First-principles data

r²SCAN+rVV10 gives the etch step (*Si)2(*SiH)SiF + HF(g) → (*Si)2SiF2 + *SiH2 (HF breaking the Si-Si dimer bond; doped with P; P in place of a subsurface Si, two bonds from the site) on H-terminated Si(100)-(2×1) (one H per dimer atom) (1.18 nm² supercell) (remark: a state is metallic, and so sensitive to the k-mesh; for very heavy doping, and the dopant's effect is uncertain by about 0.1 eV) a vibrational zero-point correction to the product energy with respect to the infinitely separated reactants of 0.03 eV.

r²SCAN+rVV10 predicts that the etch step (*Si)2(*SiH)GeH + H(g) → (*Si)2GeH2 + *SiH• (H• breaking the Ge-Si dimer bond, from the Ge side) on Si0.5Ge0.5(100)-(2×1), with one H on each dimer atom (Ge site with initial d(Ge–H) = 1.54 Å and d(Ge–Si) = 2.40, 2.41, 2.44 Å, 1.22 nm² supercell) (remark: one random arrangement of the alloy) has a zero-point contribution to the reaction energy, referenced to the separated reactants and taken to the product of 0.17 eV.